DFT results

r2SCAN with the RPA's correction gives GaCu3Dy4 (Im-3m) a RPA-corrected mean E_vac for a set of vacancies of 1.45 eV.
r2SCAN with the RPA's correction predicts that CsCl-type AgMg has a RPA-corrected mean E_vac for a set of vacancies of 1.04 eV.
r2SCAN with the RPA's correction gives ReSi (rhenium monosilicide) (P213) a RPA-corrected mean E_vac for a set of vacancies of 1.67 eV.
r2SCAN with the RPA's correction predicts that orthorhombic platinum monosilicide has a RPA-corrected mean E_vac for a set of vacancies of 0.56 eV.